{"formula": "InGaZnO4 quenched into the amorphous state at 3 K ps⁻¹", "case": "In atom (neighbours O at 2.06, 2.15, 2.23, 2.25, 2.27 and 2.33 Å; nearest metal Ga at 2.96 Å; 2.87 Å from the defect) at interstitial H (charge 0; as H on metal; nearest metals Zn at 1.7 Å, Ga at 2.2 Å, Ga at 2.7 Å, In at 2.9 Å and Zn at 3.2 Å)", "xc": "HSE06 on r2SCAN geometries", "remark": "a learned potential made the glass; this method's Ga and In couplings were 30 to 70% too small in two measured radicals; the isotropic part lacks core polarization; this form is never the stable one in HSE06", "isotropic hyperfine parameter a for In-115 [MHz]": -42.7, "¹¹⁵In A-tensor principal value (smallest by absolute value) [MHz]": -41.4, "principal ¹¹⁵In hyperfine coupling constant of intermediate magnitude [MHz]": -42.3, "strongest principal hyperfine coupling to the indium-115 nucleus [MHz]": -44.4}